Computed values

| Crystal | Space group | Theory | Shortest Nb–X distance (X in the first shell) [Å] | Maximum distance from Nb to its first-shell neighbors [Å] |
|---|---|---|---|---|
| NbW3S5Se3 | Pm, #6 | PBE+D3(BJ) | 2.440 | 2.560 |
| ordered NbAs0.25P0.75 | C2, #5 | PBEsol | 2.508 | 2.573 |